crystal, space group, case, method, remark, result
Ag, "R3̄m, no. 166", "(0001) surface plane, 14.2 Å thick film", PW91, -, density of states within about 0.2 eV of the Fermi energy 0.288 states/eV per atom
γ-AlTi, "P4/mmm, no. 123", "(101) surface plane, 6.9 Å thick film", PBEsol, -, density of states within about 0.2 eV of the Fermi energy 1.274 states/eV per atom
NiSi, -, "(100) film, about 10 Å thick, with Al for the outermost Si", PBEsol, -, density of states within about 0.2 eV of the Fermi energy 0.448 states/eV per atom
rocksalt CdTe, "Fm3̄m, no. 225", "(110) surface plane, 10.7 Å thick film", LDA, -, density of states within about 0.2 eV of the Fermi energy 0.415 states/eV per atom
NbTa₄C₅, -, "(100)-oriented film, parent-cubic {211} orientation, thickness of about 9 Å, with replacement of the outermost tantalum by hafnium", r2SCAN, -, density of states within about 0.2 eV of the Fermi energy 0.371 states/eV per atom
Ir2Cu, I4/mcm, -, PBE, -, density of states within about 0.2 eV of the Fermi energy 1.383 states/eV per atom
CaGe, "Cmcm, no. 63", "(001) surface plane, 11.8 Å thick film", r2SCAN, doubtful, density of states within about 0.2 eV of the Fermi energy 0.206 states/eV per atom
NiPtSi₂, "Pmn2₁, no. 31", "(100) surface plane, 7.0 Å thick film", PBE, -, density of states within about 0.2 eV of the Fermi energy 0.442 states/eV per atom
In₃Lu, "Pm3̄m, no. 221", "(111) surface plane, 7.8 Å thick film", LDA, doubtful, density of states within about 0.2 eV of the Fermi energy 0.573 states/eV per atom
TiGeSi, "Fdd2, no. 43", "(010) surface plane, 6.5 Å thick film", rev-vdW-DF2, -, density of states within about 0.2 eV of the Fermi energy 0.992 states/eV per atom
TiZrN₂, "Pmmn, no. 59", -, WC, -, density of states within about 0.2 eV of the Fermi energy 0.374 states/eV per atom
Cu₄Ni, "C2/m, no. 12", "(100) surface plane, 7.1 Å thick film", r2SCAN, -, density of states within about 0.2 eV of the Fermi energy 0.486 states/eV per atom
Ti2BC, -, "(100) film, about 9 Å thick (on the ordered crystal's own axes), with Hf for the outermost Ti", PBEsol, -, density of states within about 0.2 eV of the Fermi energy 0.376 states/eV per atom
β-Sn, I41/amd, "(100) surface, 8.7 Å film", LDA, -, density of states within about 0.2 eV of the Fermi energy 0.544 states/eV per atom
L12 Ni3Pd, Pm-3m, -, r2SCAN, -, density of states within about 0.2 eV of the Fermi energy 1.315 states/eV per atom; mean carrier speed at the Fermi energy 2.843 10⁵ m/s; spin polarization ratio near the Fermi energy -77.39 %; maximum site-projected spin moment 0.863 μ_B
PtLi₂, "P6/mmm, no. 191", "(112̄0) surface plane, 8.3 Å thick film", PBE, -, density of states within about 0.2 eV of the Fermi energy 0.257 states/eV per atom
CrTiC₂, "R3̄m, no. 166", "(112̄0) surface plane, 5.9 Å thick film", r2SCAN, doubtful, density of states within about 0.2 eV of the Fermi energy 0.540 states/eV per atom
Ni2AsI, -, "(11-20) film, about 8 Å thick (on the ordered crystal's own axes), with Br for the outermost I", LDA, -, density of states within about 0.2 eV of the Fermi energy 0.783 states/eV per atom
TiZrSe₄, "P2/m, no. 10", "ultrathin sheet, 1L", LDA, doubtful, density of states within about 0.2 eV of the Fermi energy 0.178 states/eV per atom
ZrRu, -, "(110)-oriented film, about 11 Å thick, with platinum in place of the outermost ruthenium", PBEsol, -, density of states within about 0.2 eV of the Fermi energy 0.448 states/eV per atom
FeTiB₂, "Pmn2₁, no. 31", "(100) surface plane, 6.0 Å thick film", PBE, not the ground state, density of states within about 0.2 eV of the Fermi energy 0.555 states/eV per atom; spin polarization ratio near the Fermi energy -6.31 %; maximum site-projected spin moment 1.091 μ_B
AlZnPd, -, "(110)-oriented film, about 8 Å thick, with gallium in place of the outermost zinc", optB86b-vdW, -, density of states within about 0.2 eV of the Fermi energy 0.445 states/eV per atom
CoMn, "P6̄m2, no. 187", "(112̄0) surface plane, 4.9 Å thick film", r2SCAN, doubtful, density of states within about 0.2 eV of the Fermi energy 1.798 states/eV per atom
ReHfSi, "P6̄2m, no. 189", "(101̄0) surface plane, 12.0 Å thick film", optB88-vdW, -, density of states within about 0.2 eV of the Fermi energy 0.478 states/eV per atom
Bi₂SnInAu₂, "R3m, no. 160", -, PBEsol, doubtful, density of states within about 0.2 eV of the Fermi energy 0.458 states/eV per atom
FeAl, Pm-3m, "(110) surface, 10.1 Å film", LDA, -, density of states within about 0.2 eV of the Fermi energy 1.073 states/eV per atom; spin polarization ratio near the Fermi energy -55.37 %; maximum site-projected spin moment 1.665 μ_B
W, "Im3̄m, no. 229", "(110) surface plane, 20.1 Å thick film", PBEsol, -, density of states within about 0.2 eV of the Fermi energy 0.578 states/eV per atom
MnCo2Pd, P4mm, -, PBE, -, density of states within about 0.2 eV of the Fermi energy 0.732 states/eV per atom; mean carrier speed at the Fermi energy 3.044 10⁵ m/s; spin polarization ratio near the Fermi energy -51.40 %; maximum site-projected spin moment 3.499 μ_B
Heusler SnMnNi₂, "Fm3̄m, no. 225", "(110) surface plane, 4.2 Å thick film", r2SCAN+rVV10, -, density of states within about 0.2 eV of the Fermi energy 0.655 states/eV per atom; spin polarization ratio near the Fermi energy 2.34 %; maximum site-projected spin moment 4.038 μ_B
BiAu₃, "Pmmn, no. 59", -, RPBE, -, density of states within about 0.2 eV of the Fermi energy 0.435 states/eV per atom
β-brass (CuZn), Pm-3m, "(110) surface, 10.3 Å film", PBE+D3(BJ), -, density of states within about 0.2 eV of the Fermi energy 0.304 states/eV per atom
ZrP₂, "Pnma, no. 62", "(010) surface plane, 3.5 Å thick film", PBE, doubtful, density of states within about 0.2 eV of the Fermi energy 0.305 states/eV per atom